{"formula": "Mg₃RuPd₂InPb₂", "sg": "Amm2", "case": "using the Mg₃RuPd₂InGe₂ cell parameters", "xc": "r2SCAN+rVV10+SOC", "computed electronic band gap [eV]": 0.0}
{"formula": "Cu₄Ge₂TeSSe₄", "sg": "Cm", "case": "-3% (010) biaxial strain", "xc": "HSE06", "computed electronic band gap [eV]": 1.0}
{"formula": "C₁₄H₁₈Ag₂Cl₄N₂", "sg": "C2/m", "case": "-1.5% (001) biaxial strain", "xc": "HISS", "computed electronic band gap [eV]": 1.6}
{"formula": "NaKMg2BiSb", "sg": "Aem2", "xc": "evGW0@PBEsol", "computed electronic band gap [eV]": 0.9}